Calculated properties

[r²SCAN+rVV10] initially bare Pd(111), after adsorbing 5.1 O per nm², 0.79 nm² cell (remark: a rebuilt layer, which a real surface needn't reach; from a provisional projection; its electronic state is in doubt; r2SCAN+rVV10's magnetism here may be an artefact): mean O-Pd ICOHP (added O bonded to 3 Pd) = -3.22 eV, mean O-Pd bond order ICOBI (added O bonded to 3 Pd) = 0.44